DD-PBE0 on HSE06 geometries predicts that a nitrogen-on-boron antisite (NB) in h-boron nitride (at the measured lattice, charge +1, spin 1/2, about D3h symmetry, nucleus: B with 3 N at 1.44 to 1.46 Å, 5.0 Å from the atom with the most spin, mean of 6 alike) has an isotropic ¹¹B hyperfine coupling a of -0.41 MHz, an axial ¹¹B hyperfine coupling b (A∥ = a + 2b) of 0.18 MHz, a quadrupole coupling eQVzz/h of ¹¹B of 3.71 MHz and a net spin on the atom (in its Voronoi cell) of 0.000 electrons.